CuPt-ordered InGaSb2
functional: MACE-MPA-0 (machine-learned potential)
lowest optical phonon frequency at Γ (imaginary shown as negative): 41.21 cm^-1

wurtzite MgS (P63mc)
functional: DFT (PBEsol)
lowest optical phonon frequency at Γ (imaginary shown as negative): 84.61 cm^-1
average high-frequency dielectric constant: 4.114
long-wavelength refractive index n∞ averaged over polarisation directions: 2.028
double refraction (ne − no): 0.029
experimental value: MgS (Fm-3m): refractive index 2.268 (at 589 nm, 298 K); MgS (rock-salt, Fm-3m): electronic permittivity 5.11

hexagonal Li6PBi (P-6m2), +1.5% biaxial strain in the (0001) plane, other dimensions held
functional: PET-OMAD-S (machine-learned potential)
energy difference ΔE with respect to the unstrained lattice: 2.260 meV/atom
mean biaxial stress (tension positive): 1.334 GPa

trigonal Hg2ZnSTe2 (P3m1)
functional: MACE-MPA-0 (machine-learned potential)
V/N: 31.5 Å3/atom

MgCr4O8 (F-43m)
functional: MACE-MPA-0 (machine-learned potential)
V/N: 11.2 Å3/atom

orthorhombic KBiZr2O6 (Pmm2)
functional: MACE-MPA-0 (machine-learned potential)
V/N: 15.1 Å3/atom

orthorhombic Fe2PtPd3Ni2 (Amm2), +3.6% uniaxial strain along [010]
functional: EAM (force field)
V/N: 13.2 Å3/atom

PtH4 (I41md), +2% biaxial strain in the (001) plane, other dimensions held
functional: HSE06@PBE
calculated Eg (direct): 3.678 eV